Computed values

DFT (LDA) run on GaGe2Sb [I-42d], (110) surface, 8.4 Å film finished: electronic DOS in a window of about ±0.2 eV centered on the Fermi energy = 0.177 states/eV per atom
BEEF-vdW run on ZnRu5Ta4 [P4/mmm] finished: electronic DOS in a window of about ±0.4 eV centered on the Fermi energy = 0.862 states/eV per atom